DFT results

Crystal	Symmetry	Case	Method	Remark	Calculated Eg [eV]
MoPt	Pmma	(110) surface, 5.8 Å film	r2SCAN meta-GGA	-	0.00
BeHgZnTe3(010) surface	Imm2, no. 44	4.3 Å thick	sX-LDA	-	2.10
Ta2V2CN3	P3m1	-	r2SCAN meta-GGA	-	0.00
Cd4Se3Te	Cm, no. 8	-	DFT-LDA	doubtful: the gap is so narrow that the bands may be crossed or inverted	0.11
Mo2RhNi(100) surface	I4/mmm, no. 139	3.7 Å thick	DFT-LDA	-	0.00
FePt4Pd(110) surface	P4/mmm, no. 123	3.9 Å thick	HSE06 hybrid DFT	-	0.00
HfTi6Sn4(10-11) surface	R-3m, no. 166	14.3 Å thick	HISS	-	0.00
Ba2NiCu	R3m, no. 160	-	HISS	-	0.00
LaPt4Pd	P6/mmm	-	r2SCAN meta-GGA	-	0.00
Y2Mo2Ge2C(100) surface	C2/m, no. 12	9.2 Å thick	HSE06 hybrid DFT	-	0.00
Ti2CO	-	(110) slab, ~8 Å thick, outermost Ti replaced by V	HISS	-	0.00
Ca3In4O9	R32, no. 155	-	HSE06 hybrid DFT	-	3.17
Ti2ZnN	-	(10-10) slab, ~13 Å thick, outermost Ti replaced by Cr	HSE06 hybrid DFT	-	0.00
SrIrSi	P4/nmm, no. 129	-	r²SCAN+SOC	-	0.00
Cu4ZnAl(010) surface	C2/m, no. 12	5.2 Å thick	HSE06 hybrid DFT	-	0.00
Ca2ZnNAs(010) surface	P21/m, no. 11	5.7 Å thick	HSE06 hybrid DFT	-	1.59